Computed values

With r2SCAN meta-GGA, we obtain for orthorhombic Zr₂Cu₂Sn in Cmmm a plasma frequency of 3.98 eV, a rms Fermi velocity of 3.86 ×10⁵ m/s, a resistivity times mean free path of 12.8 ×10⁻¹⁶ Ω m², a lowest plasma frequency of 3.30 eV, a highest plasma frequency of 4.83 eV and a resistivity times mean free path along best axis of 8.88 ×10⁻¹⁶ Ω m².
With r²SCAN+rVV10, we obtain for monoclinic Rb₃Y₂ScSe₆ in C2/m an electron density of states mass of 1.5 m_e, an effective density of conduction states at 300 K of 4.6e+19 per cm³, a distance to the next conduction band of 0.25 eV, a hole mass of 0.71 m_e, a hole density of states mass of 1.4 m_e and an effective density of valence states at 300 K of 4.1e+19 per cm³.
With r²SCAN+rVV10 shifted to the HSE06 gap, we obtain for tetragonal NaHg₂TcO₄ in I4̄m2 a calculated onset above band gap of 0.27 eV, an onset of direct absorption at 10 per μm of 3.03 eV, a direct absorption at 589 nm of 0.086 per μm and an efficiency of an ideal solar cell 0.5 μm thick by direct absorption of 14.8 %.
Calculations on triclinic Dy₂Te₅O₁₃ in P1̄ with r²SCAN+rVV10 yield a mean electron effective mass of 1.30 m_e.
Calculations on monoclinic PmSmHo₂N₄ in P2/m with r2SCAN meta-GGA yield a nearest neighbours (Ho–N) of 2.45 Å, a nearest neighbours (Sm–N) of 2.51 Å and a nearest neighbours (Pm–N) of 2.52 Å.
With r2SCAN meta-GGA, we obtain for monoclinic Zr₅Fe₂ in C2/c an elastic constant (C44) of 28.8 GPa, an elastic constant (C55) of 36.7 GPa, an elastic constant (C66) of 27.2 GPa, an elastic constant (C15) of 8.5 GPa, an elastic constant (C25) of -2.0 GPa and an elastic constant (C35) of 0.3 GPa.
Calculations on monoclinic Ba₃Ga₂As₄ in C2/c with r²SCAN+rVV10 yield an electrons per atom (filled shells, Ba 5p) of 6.0, a band centre from the valence band top (filled shells, Ba 5p) of -13.43 eV, an electrons per atom (filled shells, Ga 4s) of 1.1, a band centre from the valence band top (filled shells, Ga 4s) of -6.88 eV, an electrons per atom (filled shells, Ga 4p) of 2.0 and an electrons per atom (filled shells, As 4s) of 1.6.
With r2SCAN meta-GGA, we obtain for orthorhombic Y₂Ir₃Pd₂B₄ in Fmmm a volume of 13.9 Å³/atom.
Calculations on Au2ZnAl in P4mm with r2SCAN meta-GGA yield a colour CIELAB (L*) of 83, a colour CIELAB (a*) of 2, a colour CIELAB (b*) of -2 and a colour CIELAB (C*) of 3.
With r²SCAN+rVV10, we obtain for MnTe5 in Cmmm a volume of 30.6 Å³/atom.
With r2SCAN meta-GGA, we obtain for tetragonal Mg₃Zn₂Sn in P4/mmm an electrons per atom (filled shells, Zn 3d) of 10, a band centre from the Fermi level (filled shells, Zn 3d) of -7.67 eV, an electrons per atom (filled shells, Sn 5s) of 1.8, a band centre from the Fermi level (filled shells, Sn 5s) of -7.24 eV, an electrons per atom (filled shells, Sn 5p) of 3.4 and a band centre from the Fermi level (filled shells, Sn 5p) of -3.15 eV.
Calculations on monoclinic Bi₃O₄F in C2 with HSE06 hybrid DFT yield a calculated band gap of 3.59 eV.
With r²SCAN+rVV10 shifted to the HSE06 gap, we obtain for monoclinic CuBe₂Cl₆ in C2/c a refractive index at 589 nm (nearly perpendicular to the ab plane) of 1.70, a refractive index at 589 nm (along b) of 1.87 and a refractive index at 589 nm (at 6° from a) of 1.98.
With r2SCAN meta-GGA, we obtain for Mn3VS8 in P63mc a resistivity times mean free path along worst axis of 107 ×10⁻¹⁶ Ω m² and a spin polarisation of current of 100 %.
Calculations on tetragonal Sc₅RuIr₄ in P4/mmm with r2SCAN meta-GGA yield an electrons per atom (filled shells, Sc 3d) of 1.9, a band centre from the Fermi level (filled shells, Sc 3d) of -2.56 eV, an electrons per atom (filled shells, Ru 4d) of 7.6, a band centre from the Fermi level (filled shells, Ru 4d) of -1.88 eV, an electrons per atom (filled shells, Ir 5d) of 8.1 and a band centre from the Fermi level (filled shells, Ir 5d) of -2.84 eV.
Calculations on PdBrCl in P21/c with r²SCAN+rVV10 shifted to the HSE06 gap yield a refractive index at 589 nm (at 28° from a) of 2.81, a refractive index at 589 nm (at 41° from c) of 3.87 and a refractive index at 589 nm (along b) of 4.03.